formula & symmetry & method & total magnetic moment per atom [μ_B/atom] \\
\hline
Na$_{3}$YPu$_{2}$Te$_{6}$ & C2/m, No. 12 & r2SCAN+rVV10 & 0.00 \\
CsBe$_{2}$VF$_{8}$ & R$\bar{3}$, No. 148 & r2SCAN+U & 0.17 \\
Mn$_{5}$Al & Cmmm, No. 65 & r2SCAN & 0.00 \\
LaPuPd$_{2}$As$_{2}$O$_{2}$ & P4mm, No. 99 & r2SCAN & 0.00 \\
Ta$_{2}$Cr$_{3}$B$_{4}$ & P2$_{1}$/c, No. 14 & r2SCAN & 0.00 \\
Na4Sc3NpS8 & R-3m & r2SCAN & 0.00 \\
Sr2Ca3Ge4 & P21/c & r2SCAN & 0.06 \\
SrCrF$_{6}$ & Fm$\bar{3}$m, No. 225 & r2SCAN+U & 0.25 \\